Calculated properties

CH4 adsorbed on bare amorphous InGaZnO4, coverage 0.86 per nm², intact / r2SCAN+rVV10 (remark: one small patch, and a learned potential made the glass) / d_min(C_ads-Zn_surf): 2.63 angstrom / largest change in d(C–H) from the free to the adsorbed molecule: 0.011 angstrom